Task: estimate the PET-MAD-S 1.6 (machine-learned potential) result for MgZr₃C [Pm3̄m].
Answer: lowest Γ-point phonon frequency excluding acoustic modes (imaginary reported as negative) 183.3 cm^-1